Computed values

Calculations on a (100) slab of tetragonal rutile SnO2 with r2SCAN+U yield a surface formation energy of 1.46 J/m2.

Calculations on TaHf5N6 (C2/m, No. 12) with r2SCAN yield a cell volume per atom of 11.4 Å³/atom.

With RPA on RPBE's orbitals, for r2SCAN+rVV10's lowest face, we obtain for rock-salt PbS a γ_RPA of 0.41 J/m2.

Calculations on K24Ag7GaF48 (P-1) with r2SCAN (remark: the magnetic order is undecided) yield a net spin moment of 0.07 μ_B/atom.